Simulation summary

IrO8Ti2W in Cmm2
functional: LDA
remark: doubtful: it includes the strain energy of another functional's geometry
E_form: -2.75 eV/atom

C4Ga4Si in P63mc, keeping the Al4SiC4 lattice
functional: PBEsol
incompressibility: 203 GPa

Ge5SSe3Te in R3m, R3m-type order, 14% pairs of dissimilar atoms
functional: r2SCAN
average volume per atom: 23.9 Å^3/atom

C3H12AlN in R3m, +1.2% biaxial strain in the (11-20) plane
functional: DD-r2SCANH
theoretical smallest valence-to-conduction band gap at the same k-point: 9.094 eV

CoHf4Ni3Si4 in Pmm2
functional: vdW-DF2
remark: doubtful: it includes the strain energy of another functional's geometry
E_form: -0.25 eV/atom

Gd2O6W in I-42m
functional: PBEsol
crystal density: 7.501 g/cm^3
mean NN distance: 2.015 Å
length of lattice vector a: 4.107 Å
length of lattice vector c: 15.60 Å
avg. NN distance at the W site (4 neighbors): 1.788 Å

CrMn3Re2 in R-3m
functional: r2SCAN
E_form: 0.14 eV/atom

C6H9GaF3NO in P21/c
functional: SevenNet-l3i5+D3(BJ) (machine-learned potential)
incompressibility: 11 GPa